Simulation summary

Formula  System  Method  Remark  Infrared intensity (per cell, field normal to the surface) [km/mol]
clean Ge(001)-2×1  band of the wag of SiH2 bonded to Ge and Si (mixed with the twist of SiH2 bonded to Ge and Si; one mode per cell) at the reacting site after the step Si2H6(g) → Si2H5* + H* (at neighbouring atoms of two dimers in one row (bare Ge and bare Ge)), 2.6 nm² cell  r2SCAN+rVV10  not checked against measurements; this method's intensities are noisy on Si and Ge, and weak ones by twofold or more; the product may have lower forms  17
OH-covered monoclinic HfO2(-111) (2.3 terminal OH nm⁻², 2.3 bridging OH nm⁻²)  band of the bend of OH bonded to two Hf (the lower in wavenumber of 2 such; 3 modes per cell), 1.3 nm² cell  rev-vdW-DF2  not checked against measurements  93